BaSrHf2O6 (I-42m)
functional: DFT (PBEsol)
density: 8.020 g/cm³
mean distance to the nearest neighbour: 2.205 Å
lattice constant a: 5.804 Å
lattice constant c: 8.334 Å
mean distance from the Hf site to its 6 nearest neighbours: 2.083 Å

RhNi<sub>4</sub> (No. 87)
functional: r2SCAN meta-GGA
density: 9.900 g/cm³
mean distance to the nearest neighbour: 2.484 Å
lattice constant a: 5.645 Å
lattice constant c: 3.554 Å
mean distance from the Ni site to its 12 nearest neighbours: 2.519 Å

AsBi<sub>3</sub>Se<sub>2</sub>Te<sub>4</sub> (No. 44)
functional: r2SCAN meta-GGA
density: 7.469 g/cm³
mean distance to the nearest neighbour: 2.986 Å
lattice constant a: 4.223 Å
lattice constant b: 6.228 Å
lattice constant c: 23.16 Å
mean distance from the As site to its 6 nearest neighbours: 3.029 Å

Bi<sub>2</sub>Ba<sub>3</sub>Se<sub>7</sub> (No. 139)
functional: r2SCAN meta-GGA
density: 5.736 g/cm³
mean distance to the nearest neighbour: 2.896 Å
lattice constant a: 5.442 Å
lattice constant c: 27.03 Å
mean distance from the Se site to its first shell of neighbours: 2.771 Å

Zr3TiIn2C2 (P3m1)
functional: r2SCAN meta-GGA
density: 6.792 g/cm³
mean distance to the nearest neighbour: 2.466 Å
lattice constant a: 3.310 Å
lattice constant c: 14.82 Å
mean distance from the Ti site to its 3 nearest neighbours: 2.176 Å

GaYCO (No. 186)
functional: r2SCAN meta-GGA
density: 5.658 g/cm³
mean distance to the nearest neighbour: 2.060 Å
lattice constant a: 3.473 Å
lattice constant c: 10.49 Å
mean distance from the Ga site to its first shell of neighbours: 1.929 Å

Ta4NbSe10 (Cm)
functional: r2SCAN+D3(BJ)
density: 8.052 g/cm³
mean distance to the nearest neighbour: 2.578 Å
lattice constant a: 18.96 Å
lattice constant b: 3.450 Å
lattice constant c: 10.24 Å
β of the conventional cell: 98.42 °

ordered Hg<sub>0.75</sub>Cd<sub>0.25</sub>S<sub>0.5</sub>Se<sub>0.5</sub> (No. 35)
functional: r2SCAN meta-GGA
density: 7.015 g/cm³
mean distance to the nearest neighbour: 2.592 Å
lattice constant a: 8.547 Å
lattice constant b: 8.557 Å
lattice constant c: 6.061 Å
mean distance from the Cd site to its 4 nearest neighbours: 2.606 Å

ZnHfO3 (I4/mcm)
functional: HSE06 hybrid DFT
density: 8.040 g/cm³
mean distance to the nearest neighbour: 2.082 Å
lattice constant a: 5.549 Å
lattice constant c: 7.831 Å
mean distance from the Zn site to its 8 nearest neighbours: 2.549 Å

Ag3VSe4 (P-42m)
functional: DFT (PBEsol)
density: 6.099 g/cm³
mean distance to the nearest neighbour: 2.446 Å

Sn<sub>3</sub>SeTe<sub>2</sub> (No. 59)
functional: DFT (PBEsol)
density: 6.466 g/cm³
mean distance to the nearest neighbour: 3.008 Å
lattice constant a: 4.369 Å
lattice constant b: 13.08 Å
lattice constant c: 6.203 Å
mean distance from the Sn site to its 6 nearest neighbours: 3.094 Å

Al6N2P3As (Cm)
functional: r2SCAN meta-GGA
density: 2.955 g/cm³
mean distance to the nearest neighbour: 2.101 Å
lattice constant a: 6.243 Å
lattice constant b: 10.84 Å
lattice constant c: 6.280 Å
β of the conventional cell: 109.0 °

BaTaO2 (C2/m)
functional: r2SCAN meta-GGA
density: 9.876 g/cm³
mean distance to the nearest neighbour: 2.338 Å
lattice constant a: 5.940 Å
lattice constant b: 3.436 Å
lattice constant c: 6.100 Å
β of the conventional cell: 108.9 °

Ni<sub>3</sub>Mg<sub>3</sub>P<sub>4</sub> (No. 215)
functional: r2SCAN meta-GGA
density: 3.856 g/cm³
mean distance to the nearest neighbour: 2.336 Å
lattice constant a: 5.435 Å
mean distance from the Ni site to its 4 nearest neighbours: 2.236 Å

ordered Ir<sub>2</sub>Mg<sub>0.5</sub>Zn<sub>0.5</sub>Ti (No. 139)
functional: r2SCAN meta-GGA
density: 13.78 g/cm³
mean distance to the nearest neighbour: 2.654 Å
lattice constant a: 6.042 Å
lattice constant c: 6.299 Å
mean distance from the Ti site to its 8 nearest neighbours: 2.654 Å

MoRu<sub>2</sub>VN<sub>4</sub> (No. 164)
functional: r2SCAN meta-GGA
density: 8.696 g/cm³
mean distance to the nearest neighbour: 2.098 Å
lattice constant a: 2.839 Å
lattice constant c: 11.08 Å
mean distance from the V site to its 6 nearest neighbours: 2.007 Å